DFT (LDA) gives AlB3PAs3 (Pm, monoclinic) a density of states within about 0.4 eV of the Fermi energy of 0.040 states/eV per atom.